DFT results

At the SCAN+rVV10 level, Al8AsP3Sb4 (space group R-3m, rhombohedral) (remark: doubtful: it includes the strain energy of another functional's geometry) shows a ΔH_mix relative to Al2AsSb (R-3m) and Al2PSb (R-3m) of 2.997 meV atom⁻¹.

According to DFT-HSE06, Al8As3PSb4 (space group R-3m, rhombohedral) (remark: doubtful: it includes the strain energy of another functional's geometry) has a ΔH_mix relative to Al2AsSb (R-3m) and Al2PSb (R-3m) of 2.603 meV atom⁻¹.